First-principles data

With PBE, we obtain for TiNiAl (P3m1) an electronic DOS in a window of about ±0.2 eV centered on the Fermi energy of 1.065 states/eV per atom and a mean carrier speed at the Fermi energy of 2.343 10⁵ m/s.

With WC, we obtain for RuFe (Cmmm) an electronic DOS in a window of about ±0.2 eV centered on the Fermi energy of 1.329 states/eV per atom, a mean carrier speed at the Fermi energy of 3.628 10⁵ m/s, a spin polarisation near the Fermi level of 1.80 % and a maximum spin magnetic moment on a single atom of 2.639 μ_B.

Calculations on HfMoN2 (P-3m1) with r²SCAN (remark: doubtful) yield an electronic DOS in a window of about ±0.2 eV centered on the Fermi energy of 0.418 states/eV per atom.

With LDA, we obtain for Ag6InAu (P4/mmm) an electronic DOS in a window of about ±0.2 eV centered on the Fermi energy of 0.262 states/eV per atom.

With PBEsol, we obtain for K₂WF₄Cl₂ (P4/mmm) an electronic DOS in a window of about ±0.2 eV centered on the Fermi energy of 0.893 states/eV per atom.

Calculations on CaLaTa₂O₆ (Fm3̄m) with PBE yield an electronic DOS in a window of about ±0.2 eV centered on the Fermi energy of 0.346 states/eV per atom, an isotropic shear modulus μ (Hill approximation) of 32.43 GPa, a VRH Young's modulus of 92.05 GPa, an elastic stiffness constant C11 of 371.1 GPa, an elastic stiffness constant C12 of 99.16 GPa and an elastic stiffness constant C44 of 4.70 GPa.

With PBEsol, we obtain for Co₄HfNbSi₄ (Cmmm) (+0.8% biaxial strain in the (010) plane) an electronic DOS in a window of about ±0.2 eV centered on the Fermi energy of 0.538 states/eV per atom.

With PBEsol, we obtain for TaSiCSn (P3m1) an electronic DOS in a window of about ±0.2 eV centered on the Fermi energy of 0.685 states/eV per atom.

With PBE, we obtain for Mg3PbS4 (Pm-3m) (on the lattice of Mg3CdS4) an electronic DOS in a window of about ±0.2 eV centered on the Fermi energy of 0.030 states/eV per atom.

Calculations on AuSbSn2 (P-3m1) with PBEsol yield an electronic DOS in a window of about ±0.2 eV centered on the Fermi energy of 0.458 states/eV per atom.

With rSCAN, we obtain for CeNi4Si (Cmmm) (remark: doubtful) an electronic DOS in a window of about ±0.2 eV centered on the Fermi energy of 0.964 states/eV per atom.

Calculations on Ti₄CN₃ (Cmmm) with PBE yield an electronic DOS in a window of about ±0.2 eV centered on the Fermi energy of 0.358 states/eV per atom.

Calculations on WMo₂CrN₄ (P3m1) with r²SCAN (remark: doubtful) yield an electronic DOS in a window of about ±0.2 eV centered on the Fermi energy of 0.449 states/eV per atom.

Calculations on MnP-type platinum silicide with PBE yield an electronic DOS in a window of about ±0.2 eV centered on the Fermi energy of 0.241 states/eV per atom.

With r²SCAN, we obtain for BaFe2PAs (I4mm) (+2.4% uniaxial strain along [110]) an electronic DOS in a window of about ±0.2 eV centered on the Fermi energy of 0.546 states/eV per atom, a strain energy per atom of 5.146 meV per atom and a uniaxial normal stress (compression negative) of 3.784 GPa.

Calculations on ZrSnS₄ (P4̄m2) (on the lattice of ZrSnSe4) with AM05 (remark: doubtful) yield an electronic DOS in a window of about ±0.2 eV centered on the Fermi energy of 0.196 states/eV per atom.

With PBE, we obtain for Sn₂PbSi (P3m1) (at 4.5 GPa) an electronic DOS in a window of about ±0.2 eV centered on the Fermi energy of 0.234 states/eV per atom and a mean carrier speed at the Fermi energy of 4.775 10⁵ m/s.

With PBEsol, we obtain for Zr4PtZn (C2/m) (+1% uniaxial strain along [100]) an electronic DOS in a window of about ±0.2 eV centered on the Fermi energy of 0.698 states/eV per atom, a strain energy per atom of 0.356 meV per atom and a uniaxial normal stress (compression negative) of 0.614 GPa.

With LDA, we obtain for BaHfGeCl (R3m) an electronic DOS in a window of about ±0.2 eV centered on the Fermi energy of 0.627 states/eV per atom and a mean carrier speed at the Fermi energy of 3.440 10⁵ m/s.

With BLYP, we obtain for TaWAs₂ (Pmm2) (-0.5% uniaxial strain along [001]) an electronic DOS in a window of about ±0.2 eV centered on the Fermi energy of 0.406 states/eV per atom and a mean carrier speed at the Fermi energy of 4.413 10⁵ m/s.

Calculations on Mo2GaC (P63/mmc) (on the lattice of Nb2GaC) with LDA yield an electronic DOS in a window of about ±0.2 eV centered on the Fermi energy of 0.664 states/eV per atom.

With r²SCAN, we obtain for CuAl₃ (C2/m) (+2.4% uniaxial strain along [100], other dimensions held) an electronic DOS in a window of about ±0.2 eV centered on the Fermi energy of 0.341 states/eV per atom.

Calculations on BiSbSe₃ (R3m) (at 8 GPa) with LDA yield an electronic DOS in a window of about ±0.2 eV centered on the Fermi energy of 0.228 states/eV per atom.

With revPBE, we obtain for LaZn₃C₂ (P6/mmm) (remark: doubtful) an electronic DOS in a window of about ±0.2 eV centered on the Fermi energy of 0.381 states/eV per atom.

Calculations on AgIn₂S₄ (I4/mmm) with PBE+D3 yield an electronic DOS in a window of about ±0.2 eV centered on the Fermi energy of 0.755 states/eV per atom.

With PBE+SOC, we obtain for D022 tantalum trialuminide (at 4 GPa) an electronic DOS in a window of about ±0.2 eV centered on the Fermi energy of 0.141 states/eV per atom.

With revTPSS, we obtain for mercury(I) oxide (Pn3̄m) (at 2 GPa) (remark: doubtful) an electronic DOS in a window of about ±0.2 eV centered on the Fermi energy of 0.210 states/eV per atom.

Calculations on manganese diboride (P6/mmm) (-2.4% biaxial strain in the (11-20) plane) with PBE (remark: not the ground state) yield an electronic DOS in a window of about ±0.2 eV centered on the Fermi energy of 0.304 states/eV per atom, a mean carrier speed at the Fermi energy of 5.046 10⁵ m/s, a spin polarisation near the Fermi level of -0.39 %, a maximum spin magnetic moment on a single atom of 1.612 μ_B, a strain energy per atom of 15.55 meV per atom and a mean in-plane stress σ∥ (positive = tensile) of -14.69 GPa. Experimentally, unstrained MnB2 (P6/mmm) has an ordered moment of 2.6 μB (for Mn, 77 K).

Calculations on Ge₃C (P6₃mc) with PBE yield an electronic DOS in a window of about ±0.2 eV centered on the Fermi energy of 0.177 states/eV per atom, an isotropic shear modulus μ (Hill approximation) of 46.80 GPa, a VRH Young's modulus of 118.2 GPa, an elastic stiffness constant C11 of 129.0 GPa, an elastic stiffness constant C12 of 56.80 GPa and an elastic stiffness constant C13 of 44.64 GPa.

With PBE, we obtain for LaPd₂Ge₂ (I4/mmm) (+2% uniaxial strain along [100]) an electronic DOS in a window of about ±0.2 eV centered on the Fermi energy of 0.534 states/eV per atom, a strain energy per atom of 2.399 meV per atom and a uniaxial normal stress (compression negative) of 2.086 GPa.

With PBE, we obtain for ZrWN₂ (P6̄m2) (at 7.5 GPa) an electronic DOS in a window of about ±0.2 eV centered on the Fermi energy of 0.186 states/eV per atom.

With PBEsol, we obtain for Co₂Pt₂GeSi₃ (Pm) an electronic DOS in a window of about ±0.2 eV centered on the Fermi energy of 0.240 states/eV per atom.